LDA run on SnTiO3 (space group P-1), Ga substituting for Sn, 1 in 6 finished: total spin moment ms of the cell = 1 μB, maximum spin magnetic moment on a single atom = 0.674 μB